Simulation summary

- Ga (Cmce), r2SCAN structure, axes a < c < b: GGA-PBEsol v_F (Fermi-surface average) 12.4 ×10⁵ m/s
- Sc9Ni5Ge8 (Immm, No. 71), r2SCAN structure, axes a < b < c: GGA-PBEsol v_F (Fermi-surface average) 2.62 ×10⁵ m/s
- RbBi2 (Fd-3m), r2SCAN structure: LAK (remark: without dispersion, so weakly bound layers or chains may lie too far apart) v_F (Fermi-surface average) 12.4 ×10⁵ m/s
- YRu2Si2 (I4/mmm, No. 139), r2SCAN structure: LAK v_F (Fermi-surface average) 5.99 ×10⁵ m/s
- rubidium hexabromoantimonate(IV) (Fm-3m, No. 225), r2SCAN structure: LAK (remark: without dispersion, so weakly bound layers or chains may lie too far apart) v_F (Fermi-surface average) 2.80 ×10⁵ m/s
- mercury (P6/mmm, No. 191), r2SCAN structure: r²SCAN (remark: the lattice has imaginary phonons at 295 K in one or more functionals) v_F (Fermi-surface average) 11.9 ×10⁵ m/s
- Lu5Pt3 (P63/mcm, No. 193), r2SCAN structure: r2SCAN with spin–orbit coupling v_F (Fermi-surface average) 2.43 ×10⁵ m/s
- HfMoSi (Pnma), r2SCAN structure, axes b < a < c: LAK v_F (Fermi-surface average) 4.36 ×10⁵ m/s
- Zr5InPb3 (P63/mcm, No. 193), r2SCAN structure: r²SCAN v_F (Fermi-surface average) 3.42 ×10⁵ m/s
- Pt5Al3 (Pbam, No. 55), r2SCAN structure, axes c < a < b: HSE v_F (Fermi-surface average) 6.81 ×10⁵ m/s
- Pd7Se2 (P21/c, No. 14), r2SCAN structure, axes b < a < c: r²SCAN v_F (Fermi-surface average) 2.97 ×10⁵ m/s
- CaIn (Pm-3m, No. 221), r2SCAN structure: GGA-PBEsol (remark: the lattice has imaginary phonons at 295 K in one or more functionals) v_F (Fermi-surface average) 9.56 ×10⁵ m/s
- CaGa (Cmcm, No. 63), r2SCAN structure, axes a < c < b: r²SCAN (remark: the lattice has imaginary phonons at 295 K in one or more functionals) v_F (Fermi-surface average) 6.53 ×10⁵ m/s
- NbSn2 (Fddd, No. 70), r2SCAN structure, axes a < b < c: HSE v_F (Fermi-surface average) 5.03 ×10⁵ m/s
- Lu2Ni2In (Cmmm, No. 65), r2SCAN structure, axes c < a < b: GGA-PBEsol v_F (Fermi-surface average) 5.75 ×10⁵ m/s
- LuNiGe (Pnma), r2SCAN structure, axes b < a < c: r2SCAN with spin–orbit coupling v_F (Fermi-surface average) 4.67 ×10⁵ m/s